{"formula": "MFM capacitor of tetragonal (P4mm) BaTiO3 (001) with its VN(001) top and bottom electrodes shorted", "case": "16 cation planes thick, ending in TiO2 below and BaO above, rock-salt VN strained to fit the film, abrupt single-domain model, polarized away from the top interface", "xc": "r2SCAN+rVV10", "remark": "not checked against measurements; carriers spilled into the film in r2SCAN+rVV10, so barriers and fields reflect a pinned band edge, not the interface", "film-center-to-bulk ratio of out-of-plane polarization [%]": 106}
{"formula": "ferroelectric o-phase (Pca21) Hf0.5Zr0.5O2 (111) layer between two grounded Re (0001) contacts", "case": "tFE = 6 cation layers, ordered cations, hcp-Re strained to the FE lattice, abrupt monodomain model, P vs. cubic fluorite", "xc": "r2SCAN+rVV10", "remark": "not checked against measurements", "film-center-to-bulk ratio of out-of-plane polarization [%]": 107}
{"formula": "shorted capacitor with a tetragonal BaTiO3 (001) ferroelectric layer (P4mm) on SrRuO3(001) and under SrMoO3(001), each electrode SrO-terminated at the film", "case": "17 cation planes thick, ending in TiO2, cubic perovskite SrRuO3 and cubic perovskite SrMoO3 strained to fit the film, abrupt single-domain model, polarized away from the top interface", "xc": "r2SCAN+rVV10", "remark": "not checked against measurements; a band edge is near the Fermi level in r2SCAN+rVV10, so carriers may spill into the film", "film-center-to-bulk ratio of out-of-plane polarization [%]": 92}
{"formula": "ferroelectric o-phase (Pca21) ZrO2 (001) layer between two grounded Mo (110) contacts", "case": "film of 8 cation layers, bcc Mo adopting the film's in-plane lattice, abrupt interfaces, one polarization domain, polarization with cubic fluorite as the zero, top-interface outermost cations each with 1/2 O less and 1/2 N more, P oriented toward the top interface", "xc": "r2SCAN+rVV10", "remark": "not checked against measurements", "film-center-to-bulk ratio of out-of-plane polarization [%]": 84}
{"formula": "short-circuited TiC(111)/wz-ZnO(0001)/TiC(111) heterostructure with each electrode terminated by its Ti plane", "case": "t = 8 cation layers, B1 TiC strain-matched to the film, single-domain state", "xc": "r2SCAN+rVV10", "remark": "not checked against measurements; the electrode is strained by up to 5.7%; an interface reacted; a band edge is near the Fermi level in r2SCAN+rVV10, so carriers may spill into the film", "film-center-to-bulk ratio of out-of-plane polarization [%]": 106}
{"formula": "shorted capacitor of polar (Pca21) Hf0.5Zr0.5O2 (001) on Ti-ended TiN(111) and under Au(111)", "case": "8 cation planes thick, ordered alloy, rock-salt TiN and fcc Au strained to fit the film, abrupt single-domain model, polarization counted from cubic fluorite, polarized away from the top interface", "xc": "r2SCAN+rVV10", "remark": "not checked against measurements; the film became distorted at an interface", "film-center-to-bulk ratio of out-of-plane polarization [%]": 64}
{"formula": "a shorted capacitor of polar (Pca21) ZrO2 (001) between W(110) electrodes", "case": "8 cation planes thick, bcc W strained to fit the film, abrupt single-domain model, polarization counted from cubic fluorite, with 1/2 H added for each outermost cation at its top interface, polarized toward the top interface", "xc": "r2SCAN+rVV10", "remark": "not checked against measurements", "film-center-to-bulk ratio of out-of-plane polarization [%]": 102}
{"formula": "(0001)-oriented wurtzite Al0.67Sc0.33N between shorted (110)-oriented molybdenum electrodes", "case": "8 cation planes thick, ordered alloy with zigzag chains of the rarer cation, bcc Mo strained to fit the film, single domain, with 1/3 O added for each outermost cation at its top interface, polarized away from the top interface", "xc": "r2SCAN+rVV10", "remark": "not checked against measurements; an interface reacted", "film-center-to-bulk ratio of out-of-plane polarization [%]": 101}